Calculated properties

1. TiScCN (space group #160): isotropic Eliashberg theory in PBEsol isotropic Migdal–Eliashberg critical temperature 0.0 K
2. YTe2 (space group #129): isotropic Eliashberg theory in PBEsol isotropic Migdal–Eliashberg critical temperature 0.4 K
3. NiSrSb (space group #187): isotropic Eliashberg theory in PBEsol isotropic Migdal–Eliashberg critical temperature 0.0 K
4. NbTa2 (space group #67): isotropic Eliashberg theory in PBEsol isotropic Migdal–Eliashberg critical temperature 10.0 K
5. InMg2Sc3 (space group #164): isotropic Eliashberg theory in r²SCAN isotropic Migdal–Eliashberg critical temperature 0.0 K
6. Sn2MoNb4Ti (space group #115): isotropic Eliashberg theory in PBEsol isotropic Migdal–Eliashberg critical temperature 19.5 K
7. NbTiCN (space group #160): isotropic Eliashberg theory in PBEsol isotropic Migdal–Eliashberg critical temperature 5.5 K
8. Sc2Tc (space group I4/mmm): isotropic Eliashberg theory in PBEsol isotropic Migdal–Eliashberg critical temperature 5.2 K
9. Mo2TiScC4 (space group #164): isotropic Eliashberg theory in r²SCAN isotropic Migdal–Eliashberg critical temperature 36.4 K
10. Rh6HfSi4 (space group #187): isotropic Eliashberg theory in PBEsol isotropic Migdal–Eliashberg critical temperature 0.0 K
11. CaC6 (space group #166): isotropic Eliashberg theory in PBEsol isotropic Migdal–Eliashberg critical temperature 10.3 K [lab value: superconducting temperature = 11.5 K (first stage)]
12. BeThSi (space group #194): isotropic Eliashberg theory in PBEsol isotropic Migdal–Eliashberg critical temperature 0.0 K